DFT results

LDA gives a sheet of WSeTe (+1.5% uniaxial strain along a shortest lattice vector) a calculated energy gap of 1.47 eV.
MS2 predicts that B2 MnZn has a net spin moment of 0.00 μB per atom.
r²SCAN predicts that Li$_5$Co$_2$Mn$_5$O$_{12}$ (space group C2, no. 5) has a net spin moment of 1.08 μB per atom.
GGA-PBE gives InAlAsSb (space group Pmm2, no. 25) (biaxially strained by +1% in the (001) plane) a cell volume per atom of 29.8 Å^3/atom.
LDA gives In$_2$Ga$_5$P$_2$Sb$_5$ (space group Cm, no. 8) (remark: doubtful: it includes the strain energy of another functional's geometry) a formation energy from the elements of -0.13 eV/atom.
GGA-PBEsol predicts that tetragonal EuSrVO4 (space group I4mm, tetragonal) (uniaxially strained by -1% along [100]) has a cell volume per atom of 12.6 Å^3/atom.
GGA-PBE gives NbSnSe$_2$Te$_2$ (space group P2/m, no. 10) a N(E) within ~0.2 eV of E$_F$ of 0.471 states/eV per atom.
GGA-PBE predicts that rock-salt lithium hydride (uniaxial ε_[111] = +2%, ε$_⊥$ = 0) has a lowest ω$_{opt}$(Γ) (< 0 if imaginary) of 567.8 1/cm and a one-third of the trace of the high-frequency dielectric tensor of 4.355. When unstrained LiH (Fm-3m) is measured, the electronic permittivity is 3.6 (table mostly at 300 K).
PW91 predicts that Sr$_3$CdFe$_2$O$_6$ (space group C2/m, no. 12) (biaxially strained by +0.8% in the (100) plane) has a cell volume per atom of 14.7 Å^3/atom.
PET-MAD-S 1.6 (machine-learned potential) predicts that copper aluminum sulfide (space group Amm2, no. 38) (remark: doubtful: it includes the strain energy of another functional's geometry) has a formation energy from the elements of -0.59 eV/atom.
HSE06@PBE gives double perovskite Cs$_2$AgAsCl$_6$ (uniaxial ε_[001] = +2.4%, ε$_⊥$ = 0) a calculated energy gap of 2.30 eV.
HSE06@PBE gives beta-quartz silicon dioxide a calculated energy gap of 7.38 eV. Experiment gives SiO2 (phase not stated) a band gap of 9.0 eV (indirect).